Calculated properties

Crystal & Symmetry & Case & Method & Result \\
\hline
wurtzite AlN & P63mc & C on N's site next to Hf on Al's site, charge +1, spin 1/2, about C3v symmetry, nucleus: Al with 4 N at 1.89 to 1.90 Å, 2.87 Å from the atom with the most spin & HSE06 & ²⁷Al quadrupolar coupling constant 1.77 MHz; asymmetry parameter η 0.00; Voronoi spin population of the atom -0.001 electrons; atomic s spin population ρ_s (PAW sphere) 0.001 electrons; integrated p spin density inside the atomic PAW sphere -0.002 electrons \\
α-Al2O3 & R-3c & Tc on Al's site, charge -1, spin 1/2, about C3 symmetry, nucleus: Al with 6 O at 1.84 to 2.02 Å, 2.76 Å from the atom with the most spin, mean of 3 alike & HSE06 & ²⁷Al quadrupolar coupling constant -1.46 MHz; asymmetry parameter η 0.61; Voronoi spin population of the atom 0.002 electrons; integrated p spin density inside the atomic PAW sphere -0.001 electrons; d-projected spin magnetization within the atom's PAW sphere 0.001 electrons \\